monoclinic strontium silver zirconium selenide (Sr<sub>2</sub>Ag<sub>2</sub>ZrSe<sub>5</sub>) in C2/m by HSE06 → mean distance from Se to its 2 nearest neighbours 2.684 Å
SrCaIn2Al2Te5Se3 in P1 by HSE06 → mean distance from Se to its 2 nearest neighbours 2.522 Å